Computed values

Pd monomer at a close-packed step on Rh(100)
functional: transition-state theory on r²SCAN+rVV10 with PBEsol's prefactor
remark: this method missed its lab check on barriers; the program warned about an electronic state; the slab's magnetism may be an artefact
per-path rate constant for hopping along the foot of the step at 25 °C: 4800 s⁻¹
per-path rate constant for hopping along the foot of the step at 100 °C: 300000 s⁻¹
per-path rate constant for hopping along the foot of the step at 250 °C: 3.3e+07 s⁻¹
per-path rate constant for hopping along the foot of the step at 400 °C: 4.5e+08 s⁻¹

single Rh adatom at a square-microfacet (A-type) step on the Zn(0001) surface
functional: transition-state theory on PBEsol
remark: the same calculation in r2SCAN+rVV10 missed its lab check on barriers; a lower site may have been missed; the adatom is metastable, as it's lower once it enters or rearranges the surface; the adatom is partly embedded, or the surface buckles under it; the prefactor is assumed, and may be tenfold off; only a scale, as the barrier is under 3 kT
per-path rate constant for hopping along the foot of the step at 25 °C: 2.9e+12 s⁻¹
per-path rate constant for hopping along the foot of the step at 100 °C: 4.2e+12 s⁻¹
per-path rate constant for hopping along the foot of the step at 250 °C: 7e+12 s⁻¹
per-path rate constant for hopping along the foot of the step at 400 °C: 9.9e+12 s⁻¹

Bi monomer at a close-packed step on Ta(110)
functional: transition-state theory on r²SCAN+rVV10 with PBEsol's prefactor
remark: this method missed its lab check on barriers; the slab's magnetism may be an artefact
per-path rate constant for hopping along the foot of the step at 25 °C: 1600 s⁻¹
per-path rate constant for hopping along the foot of the step at 100 °C: 100000 s⁻¹
per-path rate constant for hopping along the foot of the step at 250 °C: 1.2e+07 s⁻¹
per-path rate constant for hopping along the foot of the step at 400 °C: 1.7e+08 s⁻¹

single Al adatom at a B-type step on Al(111) with 50% Ni in the edge row, at every other site
functional: transition-state theory on r²SCAN+rVV10
remark: this method missed its lab check on barriers; the adatom is metastable, as it's lower once it enters or rearranges the surface; the clean slab's structure differs between functionals; the added element's arrangement is assumed
per-path rate constant for hopping along the foot of the step at 25 °C: 19 s⁻¹
per-path rate constant for hopping along the foot of the step at 100 °C: 3600 s⁻¹
per-path rate constant for hopping along the foot of the step at 250 °C: 1.5e+06 s⁻¹
per-path rate constant for hopping along the foot of the step at 400 °C: 4.1e+07 s⁻¹

lone Mg adatom on stepped Pt(111) at the B step (triangular microfacet)
functional: transition-state theory on PBEsol
remark: the same calculation in r2SCAN+rVV10 missed its lab check on barriers
per-path rate constant for hopping along the foot of the step at 25 °C: 2.2e+08 s⁻¹
per-path rate constant for hopping along the foot of the step at 100 °C: 1.4e+09 s⁻¹
per-path rate constant for hopping along the foot of the step at 250 °C: 1.2e+10 s⁻¹
per-path rate constant for hopping along the foot of the step at 400 °C: 3.9e+10 s⁻¹

single Ta adatom at a square-microfacet (A-type) step on the Ir(111) surface
functional: transition-state theory on r²SCAN+rVV10
remark: this method missed its lab check on barriers
per-path rate constant for hopping along the foot of the step at 25 °C: 1.6e-05 s⁻¹
per-path rate constant for hopping along the foot of the step at 100 °C: 0.049 s⁻¹
per-path rate constant for hopping along the foot of the step at 250 °C: 440 s⁻¹
per-path rate constant for hopping along the foot of the step at 400 °C: 69000 s⁻¹

lone Nb adatom on stepped Ti(0001) at the B step (triangular microfacet)
functional: transition-state theory on r²SCAN+rVV10 with PBEsol's prefactor
remark: this method missed its lab check on barriers; the adatom is metastable, as it's lower once it enters or rearranges the surface
per-path rate constant for hopping along the foot of the step at 25 °C: 1.5e+06 s⁻¹
per-path rate constant for hopping along the foot of the step at 100 °C: 2.7e+07 s⁻¹
per-path rate constant for hopping along the foot of the step at 250 °C: 7.5e+08 s⁻¹
per-path rate constant for hopping along the foot of the step at 400 °C: 4.7e+09 s⁻¹